Simulation summary

- MoSiC₂ (space group P4̄m2), +2% biaxial strain in the (001) plane: DFT-PBEsol density of states within about 0.2 eV of the Fermi level 0.666 states/eV per atom, mean Fermi velocity 3.904 10⁵ m/s, energy relative to the unstrained cell 7.329 meV/atom, mean in-plane stress, positive in tension 5.201 GPa
- HfMoN₂ (space group P6̄m2), -1% biaxial strain in the (0001) plane: PET-MAD-S 1.6 (machine-learned potential) lowest optical phonon at the zone centre (negative if imaginary) 140.3 cm⁻¹
- L10 NiFe: DFT-PBE density of states within about 0.2 eV of the Fermi level 0.638 states/eV per atom, mean Fermi velocity 4.645 10⁵ m/s, spin polarisation near the Fermi level -49.17 %, largest spin moment on one atom 2.813 μB [experiment: Fe0.5Ni0.5 (alloy, Fm-3m): ordered moment 2.6 μB (for Fe, neutron diffraction and magnetometry)]
- CoPdGeSi (space group Pm): PET-OMat-S (machine-learned potential) (remark: without LO-TO splitting) highest zone-center phonon frequency 394 cm⁻¹
- Co₂NiAl (space group Fm3̄m), at 6 GPa: DFT-PBEsol net magnetic moment 0.6 μB per atom
- Li2ZrWO6 (space group R3), -1.5% biaxial strain in the (0001) plane: HSE06@PBE calculated smallest direct gap 5.024 eV
- ZrSiC₂ (space group P3m1), +1% uniaxial strain along [1-100]: DFT-PBE volume 14 Å³ per atom
- Ni2Co3AgAl6 (space group P-3m1): DFT-PBE volume 13 Å³ per atom